DFT results

thortveitite-type Zn2V2O7
functional: r2SCAN
Δa/a0 in percent at a ΔV/V0 of 1%: 0.99
percent change in lattice parameter b per 1% change in volume: 0.06
percent c-axis strain at 1% volumetric strain: 0.23

RuIrO4 [Cmmm, no. 65]
functional: r2SCAN
Δa/a0 in percent at a ΔV/V0 of 1%: 0.40
percent change in lattice parameter b per 1% change in volume: 0.42
percent c-axis strain at 1% volumetric strain: 0.18

Ca5Pt2 [C2/c, no. 15]
functional: r2SCAN
Δa/a0 in percent at a ΔV/V0 of 1%: 0.42
percent change in lattice parameter b per 1% change in volume: 0.40
percent c-axis strain at 1% volumetric strain: 0.18

ErNiSi3 [Cmmm, no. 65]
functional: r2SCAN
Δa/a0 in percent at a ΔV/V0 of 1%: 0.35
percent change in lattice parameter b per 1% change in volume: 0.23
percent c-axis strain at 1% volumetric strain: 0.42

PbS2 [I4/mcm, no. 140]
functional: r2SCAN
Δa/a0 in percent at a ΔV/V0 of 1%: 0.30
percent c-axis strain at 1% volumetric strain: 0.40

SrCuP [P6_3/mmc, no. 194]
functional: r2SCAN
Δa/a0 in percent at a ΔV/V0 of 1%: 0.27
percent c-axis strain at 1% volumetric strain: 0.45

VOF3 [P21/c]
functional: r2SCAN+rVV10
Δa/a0 in percent at a ΔV/V0 of 1%: 0.38
percent change in lattice parameter b per 1% change in volume: 0.49
percent c-axis strain at 1% volumetric strain: 0.13

CsO2 [C2/m, no. 12]
functional: r2SCAN
Δa/a0 in percent at a ΔV/V0 of 1%: 0.29
percent change in lattice parameter b per 1% change in volume: 0.52
percent c-axis strain at 1% volumetric strain: 0.17

AgCrZrS4 [Imma, no. 74]
functional: r2SCAN
Δa/a0 in percent at a ΔV/V0 of 1%: 0.35
percent change in lattice parameter b per 1% change in volume: 0.22
percent c-axis strain at 1% volumetric strain: 0.43

ordered NiGe0.75Si0.25 [P2_1/m, no. 11]
functional: r2SCAN
Δa/a0 in percent at a ΔV/V0 of 1%: 0.23
percent change in lattice parameter b per 1% change in volume: 0.34
percent c-axis strain at 1% volumetric strain: 0.43

Y3MnAu5 [R-3]
functional: r2SCAN
Δa/a0 in percent at a ΔV/V0 of 1%: 0.34
percent c-axis strain at 1% volumetric strain: 0.33

Mn2Ir [Cmcm, no. 63]
functional: r2SCAN
Δa/a0 in percent at a ΔV/V0 of 1%: 0.33
percent change in lattice parameter b per 1% change in volume: 0.31
percent c-axis strain at 1% volumetric strain: 0.36

CeOsSi [P4/nmm, no. 129]
functional: r2SCAN
Δa/a0 in percent at a ΔV/V0 of 1%: 0.21
percent c-axis strain at 1% volumetric strain: 0.59

ScFeC2 [P4/nmm, no. 129]
functional: r2SCAN
Δa/a0 in percent at a ΔV/V0 of 1%: 0.34
percent c-axis strain at 1% volumetric strain: 0.31

Ag2BeSiTe4 [I-4]
functional: r2SCAN+rVV10
Δa/a0 in percent at a ΔV/V0 of 1%: 0.29
percent c-axis strain at 1% volumetric strain: 0.42

Nb3SiC [Cmcm, no. 63]
functional: r2SCAN
Δa/a0 in percent at a ΔV/V0 of 1%: 0.31
percent change in lattice parameter b per 1% change in volume: 0.44
percent c-axis strain at 1% volumetric strain: 0.26